Calculated properties

At the PBEsol level, cubic Ba$_{2}$ErPO$_{6}$ in Fm$\bar{3}$m shows a volume of 13 Å³ per atom.